{"formula": "PtSnSe", "sg": "Pca21", "case": "(010) facet, top layer Se, then Pt, from the bulk band edges", "xc": "r²SCAN", "electron affinity (EA) [eV]": 5.18}
{"formula": "alpha-tin monoxide", "sg": "P4/nmm", "case": "nearest-neighbor F_{O}–N_{O} pair", "xc": "r²SCAN", "lowest energy found at a separation of 3.81 Å relative to the nearest-neighbor pair (charge state 0) [eV]": 0.01, "lowest energy found at a separation of 4.94 Å relative to the nearest-neighbor pair (charge state 0) [eV]": 0.16}
{"formula": "Ba2Al", "sg": "I4/mmm", "xc": "r2SCAN+rVV10", "atomic volume [Å³ per atom]": 44.7}
{"formula": "BaCaSbI", "sg": "R-3m", "xc": "r2SCAN+rVV10", "energy above the convex hull [meV per atom]": 41, "E_coh per atom [eV/atom]": 3.73, "theoretical density [g/cm3]": 4.18, "ΔHf (incl. SOC) [eV/atom]": -1.548}
{"formula": "3C-silicon carbide", "sg": "F-43m", "case": "nearest-neighbor C_{Si}–H_{i} pair", "xc": "HSE", "net magnetic moment of the defect with charge +1 [Bohr magnetons]": 0, "net magnetic moment of the defect with charge 0 [Bohr magnetons]": 1}
{"formula": "NiRhAs", "sg": "P4/nmm", "case": "(111) facet, top layer As, then Rh", "xc": "r²SCAN", "displacement of surface arsenic atoms away from the middle of the slab [Å]": -0.07}
{"formula": "Rb3Pr3P4S16", "sg": "P-1", "case": "Zr_{Pr}, 2i site, fractional coordinates 0.27, 0.98, 0.53, growth regime where this defect forms most readily", "xc": "r2SCAN+rVV10 with HSE06 band edges", "defect formation energy with EF halfway between the VBM and CBM [eV]": 0.47}
{"formula": "dimolybdenum nitride (Mo2N)", "sg": "P63/mmc", "case": "(10-11) facet, top layer N, then Mo", "xc": "r²SCAN", "displacement of surface nitrogen atoms away from the middle of the slab [Å]": -0.21}
{"formula": "neodymium iodate (Nd(IO3)3)", "sg": "P21/c", "case": "Zr_{Nd}", "xc": "HSE", "remark": "4f levels left out", "(-/+) transition level above the valence band [eV]": 3.20, "(-/+) transition level below the conduction band [eV]": 1.71}
{"formula": "Cu2GaAlSe4", "sg": "I-4", "case": "(101) facet, top layer Se, then Ga, Se and Al, from the bulk band edges", "xc": "HSE", "electron affinity (EA) [eV]": 4.01}
{"formula": "AcSF", "sg": "P4/nmm", "case": "F on S's site, in the growth that favours it most", "xc": "r2SCAN with HSE06 band edges", "defect formation energy with EF halfway between the VBM and CBM [eV]": -0.93}
{"formula": "hexagonal lanthanum oxide", "case": "nearest-neighbor Hf_{La}–Si_{La} pair", "xc": "r²SCAN", "remark": "the host may rearrange around Hf_La–Si_La(0); Hf_La–Si_La(-2) has rearranged away from the named sites; the host may rearrange around Hf_La–Si_La(-2)", "(2-/0) transition level above the valence band [eV]": 4.06}
{"formula": "SrCo2(PO4)2", "sg": "P-1", "case": "V_{Sr}^0, at the Sr-rich extreme", "xc": "r2SCAN+U", "Δμ_tot [Bohr magnetons]": 2}
{"formula": "L12 TiPt3", "case": "(110) facet, top layer TiPt, then 2 Pt and, on the other side, top layer 2 Pt, then TiPt", "xc": "r²SCAN", "average surface energy [J m-2]": 2.38, "azimuthally averaged mean surface stress (tensile > 0) [N/m]": 1.2}
{"formula": "cubic perovskite barium zirconate", "case": "Zr_{i}", "xc": "r2SCAN with HSE06 band edges", "remark": "further charges may be stable", "spectral width of the emission at T = 300 K (h⁺ capture, initial q = +3) [eV]": 0.66}
{"formula": "BN0.077As0.923", "sg": "F-43m", "case": "disordered solid solution", "xc": "r²SCAN", "mean nearest-neighbour B–As distance [Å]": 2.07, "mean nearest-neighbour B–N distance [Å]": 1.77}
{"formula": "Zr2FeNiIr2Al2", "sg": "P-4m2", "case": "(100) facet, top layer ZrFeIrAl, then ZrNiIrAl and, on the other side, top layer ZrNiIrAl, then ZrFeIrAl", "xc": "r²SCAN", "average surface energy [J m-2]": 1.90, "azimuthally averaged mean surface stress (tensile > 0) [N/m]": 3.3}
{"formula": "Mg5(BO3)3F", "sg": "Pnma", "case": "F on O's site, site 8d at 0.01 0.14 0.81, in the growth that favours it most", "xc": "r2SCAN with HSE06 band edges", "defect formation energy with EF halfway between the VBM and CBM [eV]": 1.04}
{"formula": "AgBiFe2O6(O2)", "sg": "P1", "case": "(-112) facet, top layer Ag, then O and, on the other side, top layer Bi, then O", "xc": "r²SCAN", "average surface energy [J m-2]": 0.48, "azimuthally averaged mean surface stress (tensile > 0) [N/m]": 0.1}
{"formula": "molybdenum trifluoride (MoF3)", "sg": "R-3c", "case": "(01-12) facet, top layer a half-occupied layer of F, then F and Mo", "xc": "r2SCAN+U", "E_surf [J m-2]": 0.79}
{"formula": "KAgSe", "sg": "P4/nmm", "case": "(110) facet, top layer a half-occupied layer of Ag, then KSe", "xc": "r2SCAN+rVV10", "E_surf [J m-2]": 0.44}
{"formula": "wurtz-stannite Cu2CdSiS4", "case": "V_{S}, 4b (0.22 0.84 0.87), allowed μi giving the lowest defect E_form", "xc": "r2SCAN with HSE06 band edges", "defect formation energy with EF halfway between the VBM and CBM [eV]": 1.79}
{"formula": "Sb2O(SO4)2", "sg": "P41212", "case": "(001) surface, ending in O over SbO", "xc": "r²SCAN", "mean in-plane tensile surface stress [N/m]": 0.1}
{"formula": "hexagonal Pd2Ge", "case": "single phosphorus impurity atom", "xc": "r²SCAN", "remark": "it replaces Ge; with a chemical potential of -1.15 eV for the replaced atom", "solution energy referenced to the solute's elemental chemical potential [eV]": -1.32}
{"formula": "monoclinic Dy2O3", "sg": "C2/m", "case": "S on O's site, site 2a at 0 0 0, in the growth that favours it most", "xc": "r2SCAN with HSE06 band edges", "remark": "further charges may be stable", "ΔEf(q = +3) with the Fermi energy at the VBM [eV]": -0.83, "ΔEf(q = +2) with the Fermi energy at the VBM [eV]": -0.36, "ΔEf(q = +1) with the Fermi energy at the VBM [eV]": 0.41, "ΔEf(q = 0) with the Fermi energy at the VBM [eV]": 1.26, "ΔEf(q = -2) with the Fermi energy at the VBM [eV]": 12.02}
{"formula": "FePt4", "sg": "I4/m", "case": "(101) surface, ending in Pt over Pt and Pt", "xc": "r²SCAN", "work function Φ [eV]": 5.48}
{"formula": "Ga3AlP4", "sg": "P-43m", "case": "V_{Al}", "xc": "r2SCAN with HSE06 band edges", "(+/3+) transition level above the valence band [eV]": 0.54, "(+/3+) transition level below the conduction band [eV]": 1.76, "(-/+) transition level above the valence band [eV]": 1.02, "(-/+) transition level below the conduction band [eV]": 1.28, "(3-/2-) triple acceptor level above the valence band [eV]": 1.41, "(3-/2-) triple acceptor level below the conduction band [eV]": 0.89}
{"formula": "C14 MgCo2", "case": "(10-11) facet, top layer Co, then MgCo and, on the other side, top layer MgCo, then Mg", "xc": "r²SCAN", "average surface energy [J m-2]": 1.87, "azimuthally averaged mean surface stress (tensile > 0) [N/m]": 1.6}
{"formula": "ZrAuGa", "sg": "P-6m2", "case": "(10-10) facet, top layer a half-occupied layer of Au, then Zr", "xc": "r²SCAN", "work function Φ [eV]": 4.62}
{"formula": "Mg6CdZnO8", "sg": "P4/mmm", "case": "Dy_{Cd}, under the most favorable growth conditions for the defect", "xc": "r2SCAN with HSE06 band edges", "remark": "further charges may be stable", "ΔEf(q = +1) with the Fermi energy at the VBM [eV]": -0.72, "ΔEf(q = 0) with the Fermi energy at the VBM [eV]": 2.23}
{"formula": "cubic aluminum antimonide", "case": "Ti_{Al}", "xc": "r2SCAN+rVV10 with HSE06 band edges", "(0/+) donor level above the valence band [eV]": 0.45, "(0/+) donor level below the conduction band [eV]": 1.32, "(-/0) acceptor level above the valence band [eV]": 1.04, "(-/0) acceptor level below the conduction band [eV]": 0.72}
{"formula": "LaIrGe", "sg": "I41md", "case": "(101) facet, top layer La, then Ir", "xc": "r²SCAN", "work function Φ [eV]": 2.60}